Calculated properties

Crystal	Space group	Functional	Electron effective mass [m_e]
W2MoS6	No. 187	r2SCAN+rVV10	0.72
BiInAl2Se6	C2/c	r2SCAN+rVV10	0.88
CrNbO4 (chromium orthoniobate)	No. 12	r2SCAN+U	1.90
CsXeF7 (cesium heptafluoroxenate(VI))	No. 198	DFT-r2SCAN	37.00
PbHf(AsO4)2	No. 12	DFT-r2SCAN	0.71
wurtzite-stannite Cu2CdSiS4	-	DFT-r2SCAN	0.24
Cs2Al2O(PO4)2	No. 2	DFT-r2SCAN	0.47
C15H9NO3	P21	r2SCAN+rVV10	2.20
Gd2ReO5	No. 85	DFT-r2SCAN	1.20
CsSc3(SeO3)2F6	No. 164	DFT-r2SCAN	1.80
ReCl3 (trirhenium nonachloride)	No. 166	r2SCAN+rVV10	35.00
Li2CuBr4	No. 12	DFT-r2SCAN	11.00